With r2SCAN, over all directions, we obtain for TiO2 in Pbcn an electron effective mass of 1.79 mₑ. In the lab, TiO2 (anatase, I41/amd) shows an electron mass of 1 m_e (single crystal).

Calculations on Rb3Sc2AlF12 in P-1, #2 with DD-r2SCANH with spin-orbit coupling yield a calculated band gap of 12.73 eV.